First-principles data

1. silicon in #227, Si recoil, PKA coordinated by 4 Si, 144-atom supercell, 0 K, recoil direction [0.72 1 0.27], 24° from the direction to a bonded neighbor, impact parameter 1.0 Å with the Si atom 2.1 Å ahead, single trajectory, PKA energy 20.6 eV: PBEsol on r2SCAN geometries (remark: not checked against measurements) max. PE over trajectory frames (perfect lattice taken as zero) 14.90 eV
2. SiC in P63mc, recoiling C atom, 4H polytype, on one of the polytype's inequivalent sites, bonded to 4 Si, 192-atom cell at 0 K, kicked along [0.59 -1 0.41 -0.04], 34° from pointing at a bonded neighbour, on a line that passes 0.4 Å from the C atom 3.0 Å ahead, one trajectory after a recoil of 29.7 eV: r2SCAN molecular dynamics PE at 23.71 fs, referenced to the perfect lattice 18.62 eV, PE at 36.92 fs, referenced to the perfect lattice 24.09 eV, PE at 53.53 fs, referenced to the perfect lattice 22.96 eV, PE at 81.2 fs, referenced to the perfect lattice 20.82 eV, PE at 122.01 fs, referenced to the perfect lattice 20.80 eV, PE at 180.84 fs, referenced to the perfect lattice 20.07 eV